## CuAu-ordered InGaP2
PET-OMat-S (machine-learned potential) results
bulk modulus: 67 GPa

## PbSi4Ge5 (space group R3m)
PET-OMat-S (machine-learned potential) results
bulk modulus: 60 GPa

## GeSi5 (space group P3m1)
GGA-PBE results
bulk modulus: 83 GPa

## NaSbTe2 (space group R-3m)
GGA-PBEsol results
bulk modulus: 31 GPa

## Pb3SnO (lead tin oxide) (space group Pm-3m)
r2SCAN+rVV10 results
bulk modulus: 62 GPa

## PtZn2 intermetallic (space group Fm-3m)
GGA-PBE results
bulk modulus: 104 GPa

## MgScGaSnN4 (space group Pm)
PET-OMat-S (machine-learned potential) results
bulk modulus: 129 GPa

## Sn2PbSi5 (tin lead silicide) (space group P-42m)
GGA-PBEsol results
bulk modulus: 64 GPa

## MoCo2 intermetallic (space group Fd-3m), on the lattice of NbCo2
PET-OMat-S (machine-learned potential) results
bulk modulus: 183 GPa

## PtCo3CuAl3 intermetallic (space group P4mm)
PET-OMat-S (machine-learned potential) results
bulk modulus: 175 GPa

## Mg2Hg3Se5 (space group Imm2)
SevenNet-l3i5 (machine-learned potential) results
bulk modulus: 42 GPa

## wurtzite CdO (space group P63mc)
PET-OMAD-S (machine-learned potential) results
bulk modulus: 102 GPa
observed: CdO (monteponite, Fm-3m): bulk modulus 148 GPa (isothermal)